First-principles data

* Cu2ZnSnS4 (space group I-4), +0.5% uniaxial strain along [001]: PBEsol average lateral strain -0.197 %